DFT results

Sc5Sb4Se (space group No. 71) was studied in PET-OMat-S (machine-learned potential), where its min. optical phonon freq. at Γ (imag. as negative) equals 52.11 cm-1.
Within MACE-MPA-0 (machine-learned potential), InZr4GeN2 (space group No. 187) is found to have a min. optical phonon freq. at Γ (imag. as negative) of 66.93 cm-1.
Within PET-OMat-S (machine-learned potential), PtRhFeMg (space group No. 216) is found to have a min. optical phonon freq. at Γ (imag. as negative) of 138.9 cm-1.
Within PET-MAD-S 1.6 (machine-learned potential), Hf3N (space group No. 182) is found to have a min. optical phonon freq. at Γ (imag. as negative) of 88.56 cm-1.
Pd2Ni (space group Immm) was studied in PET-OMat-S (machine-learned potential), where its min. optical phonon freq. at Γ (imag. as negative) equals 126.3 cm-1.
Within PET-OMat-S (machine-learned potential), Zn6AgAu8 (space group No. 148) is found to have a min. optical phonon freq. at Γ (imag. as negative) of 32.35 cm-1.
Within PBEsol, CoNiW2P4 (space group P-3m1) is found to have a min. optical phonon freq. at Γ (imag. as negative) of 100.8 cm-1.
Nb10Ta (space group No. 12) was studied in PBEsol, where its min. optical phonon freq. at Γ (imag. as negative) equals 76.91 cm-1.
InSb5Se4Te5 (space group No. 8) was studied in MACE-MPA-0+D3(BJ) (machine-learned potential), where its min. optical phonon freq. at Γ (imag. as negative) equals 35.64 cm-1.
Within PBEsol, Zn2Fe (space group No. 141) is found to have a min. optical phonon freq. at Γ (imag. as negative) of 94.78 cm-1.
Within PET-OMat-S (machine-learned potential), WCo5Pt6 (space group Cmmm) is found to have a min. optical phonon freq. at Γ (imag. as negative) of 77.35 cm-1.
Ni5Ge (space group No. 65) was studied in MACE-MPA-0 (machine-learned potential), where its min. optical phonon freq. at Γ (imag. as negative) equals 143.2 cm-1.
Within SevenNet-l3i5 (machine-learned potential), Ca3Pt4Ga2 (space group C2/m) is found to have a min. optical phonon freq. at Γ (imag. as negative) of 50.21 cm-1.
Within MACE-MPA-0 (machine-learned potential), CuAcTeO6 (space group No. 149) is found to have a min. optical phonon freq. at Γ (imag. as negative) of 93.43 cm-1.
BaSnNb2O8 (space group C2/m) was studied in PBEsol, where its min. optical phonon freq. at Γ (imag. as negative) equals 34.45 cm-1.
Al2AuMg8 (space group No. 71) was studied in PBEsol, where its min. optical phonon freq. at Γ (imag. as negative) equals 41.56 cm-1.